First-principles data

Crystal; Method; Remark; Result; experiment
R-3m RbSmO2(10-14) contacted by Pm-3m SrMg(100), lattice match 3; r2SCAN+rVV10 with HSE06 band edges; "this method failed a lab check: a barrier's change between two metals on one substrate; 4f levels left out"; "Schottky barrier to the conduction band 1.10 eV; Schottky barrier to the valence band 3.78 eV"; -
R-3c NdAlO3(0001) contacted by Fm-3m Au(111), lattice match 4; r2SCAN+rVV10 with HSE06 band edges; "this method failed a lab check: a barrier's change between two metals on one substrate; 4f levels left out"; "Schottky barrier to the conduction band 2.15 eV; Schottky barrier to the valence band 3.53 eV"; -
a-AlInO3/GaN interface; r2SCAN with hybrid band edges; "a learned potential made the glass; this method failed a lab check: barrier for electrons"; electron tunneling barrier -0.414 eV; -
Pm-3m MgPd(110) on F-43m CdS(110); r2SCAN+rVV10 with HSE06 band edges; this method failed a lab check: a barrier's change between two metals on one substrate; "Schottky barrier to the conduction band 0.0787 eV; Schottky barrier to the valence band 2.03 eV"; -
R-3m AgScO2(01-12) contacted by Im-3m Ta(100); r2SCAN+rVV10 with HSE06 band edges; this method failed a lab check: a barrier's change between two metals on one substrate; "Schottky barrier to the conduction band 0.302 eV; Schottky barrier to the valence band 3.22 eV"; -
Cmcm SnSe(010) contacted by Fm-3m Pt(100); r2SCAN+rVV10 with HSE06 band edges; this method failed a lab check: a barrier's change between two metals on one substrate; "Schottky barrier to the conduction band 0.0784 eV; Schottky barrier to the valence band 0.411 eV"; -
Fm-3m Cu(111) on Pnma Ca2GeO4(100); r2SCAN+rVV10 with HSE06 band edges; this method failed a lab check: a barrier's change between two metals on one substrate; "Schottky barrier to the conduction band 1.84 eV; Schottky barrier to the valence band 3.61 eV"; -
R-3m LaCuO2(01-12) contacted by Fm-3m Cu(100), lattice match 2; r2SCAN+rVV10 with HSE06 band edges; this method failed a lab check: a barrier's change between two metals on one substrate; "Schottky barrier to the conduction band 1.35 eV; Schottky barrier to the valence band 2.47 eV"; -
P-4m2 CdZnTe2(100) [zincblende (110)] contacted by Aem2 Ta3S2(010); r2SCAN+rVV10 with HSE06 band edges; this method failed a lab check: a barrier's change between two metals on one substrate; "Schottky barrier to the conduction band 0.817 eV; Schottky barrier to the valence band 0.713 eV"; -
R-3m B(10-11) contacted by P6222 NbGe2(0001); r2SCAN+rVV10 with HSE06 band edges; this method failed a lab check: a barrier's change between two metals on one substrate; "Schottky barrier to the conduction band 1.69 eV; Schottky barrier to the valence band 0.362 eV"; -
Pnma Ca2Sn(100) contacted by P63/mmc Ti(0001); r2SCAN+rVV10 with HSE06 band edges; this method failed a lab check: a barrier's change between two metals on one substrate; "Schottky barrier to the conduction band 0.0973 eV; Schottky barrier to the valence band 0.282 eV"; -
P63/mmc InGaO3(0001) contacted by Pm-3m LaB6(111); r2SCAN+rVV10 with HSE06 band edges; this method failed a lab check: a barrier's change between two metals on one substrate; "Schottky barrier to the conduction band -0.398 eV; Schottky barrier to the valence band 3.69 eV"; -
Fm-3m Al(111) on P63/mmc LaSeF(0001); r2SCAN+rVV10 with HSE06 band edges; this method failed a lab check: a barrier's change between two metals on one substrate; "Schottky barrier to the conduction band -0.0387 eV; Schottky barrier to the valence band 2.49 eV"; -
P63/mmc Mg(0001) on P21/c La2SiO5(010), fit 2; r2SCAN+rVV10 with HSE06 band edges; this method failed a lab check: a barrier's change between two metals on one substrate; "Schottky barrier to the conduction band 1.64 eV; Schottky barrier to the valence band 4.60 eV"; -
monolayer WSSe (S side down) in contact with NbN(100); r2SCAN+rVV10 with HSE06 band edges; this method failed a lab check: a barrier's change between two contacts, against spectra; "Schottky barrier to the conduction band 0.430 eV; Schottky barrier to the valence band 1.50 eV"; -
Ta2Si in contact with Si(111); r2SCAN with HSE06 band edges; -; "Schottky barrier to the conduction band 0.521 eV; Schottky barrier to the valence band 0.598 eV"; -
R-3m AgInO2(01-12) contacted by P-3m1 SiTe2(0001); r2SCAN+rVV10 with HSE06 band edges; this method failed a lab check: a barrier's change between two metals on one substrate; "Schottky barrier to the conduction band 0.636 eV; Schottky barrier to the valence band 0.981 eV"; -
Au(001)/HfO2(001) (baddeleyite type); r2SCAN+rVV10 with HSE06 band edges; -; Schottky barrier to the conduction band 2.18 eV; Au on HfO2: Schottky barrier for electrons 3.7 eV (ALD film on (100) Si, internal photoemission)
P63/mmc Ru(0001) on Pm-3m Ca3PN(110); r2SCAN+rVV10 with HSE06 band edges; this method failed a lab check: a barrier's change between two metals on one substrate; "Schottky barrier to the conduction band 1.65 eV; Schottky barrier to the valence band -0.0330 eV"; -
Pm-3m LaAlO3(110) contacted by C2/m Nb6C5(11-1); r2SCAN+rVV10 with HSE06 band edges; this method failed a lab check: a barrier's change between two metals on one substrate; "Schottky barrier to the conduction band 0.619 eV; Schottky barrier to the valence band 4.25 eV"; -
monolayer InSe on Au(111); r2SCAN+rVV10 with HSE06 band edges; this method failed a lab check: a barrier's change between two contacts, against spectra; "Schottky barrier to the conduction band 0.448 eV; Schottky barrier to the valence band 1.96 eV"; -
Co(0001) on Mg-ended KMgF3(001) (cubic perovskite structure); r2SCAN+rVV10 with HSE06 band edges; -; Schottky barrier to the conduction band 4.69 eV; -
Fm-3m CoO(100) contacted by P4/mbm Mo3B2(201); r2SCAN+rVV10 with HSE06 band edges; this method failed a lab check: a barrier's change between two metals on one substrate; "Schottky barrier to the conduction band 2.06 eV; Schottky barrier to the valence band 1.56 eV"; -
Tl(0001)/ZrO2(101) (tetragonal zirconia type); r2SCAN+rVV10 with HSE06 band edges; -; Schottky barrier to the conduction band 1.11 eV; -
Pt(111)/orthorhombic perovskite-type YAlO3(100); r2SCAN+rVV10 with HSE06 band edges; -; Schottky barrier to the conduction band 3.99 eV; -
I4/mmm Ba2SnO4(001) contacted by Pnma PtSi(100); r2SCAN+rVV10 with HSE06 band edges; this method failed a lab check: a barrier's change between two metals on one substrate; "Schottky barrier to the conduction band 0.507 eV; Schottky barrier to the valence band 3.91 eV"; -
P-3m1 Ta2C(0001) on P4/nmm AgLaOS(001); r2SCAN+rVV10 with HSE06 band edges; this method failed a lab check: a barrier's change between two metals on one substrate; "Schottky barrier to the conduction band 1.25 eV; Schottky barrier to the valence band 1.14 eV"; -
I-4 InPS4(100) contacted by P63/mmc Ru(0001); r2SCAN+rVV10 with HSE06 band edges; this method failed a lab check: a barrier's change between two metals on one substrate; "Schottky barrier to the conduction band 1.52 eV; Schottky barrier to the valence band 1.95 eV"; -
monolayer WSSe (S side down) in contact with Rh(100); r2SCAN+rVV10 with HSE06 band edges; this method failed a lab check: a barrier's change between two contacts, against spectra; "Schottky barrier to the conduction band 0.782 eV; Schottky barrier to the valence band 1.15 eV"; -
R-3m Ba3V2O8(0001) contacted by Fm-3m TiN(100); r2SCAN+rVV10 with HSE06 band edges; this method failed a lab check: a barrier's change between two metals on one substrate; "Schottky barrier to the conduction band 0.414 eV; Schottky barrier to the valence band 4.93 eV"; -
Rh(001)/spinel-type MgGa2O4(001); r2SCAN+rVV10 with HSE06 band edges; -; Schottky barrier to the conduction band 2.05 eV; -
Nb(110)/rock salt-type MgO(110); r2SCAN+rVV10 with HSE06 band edges; -; Schottky barrier to the conduction band 2.46 eV; -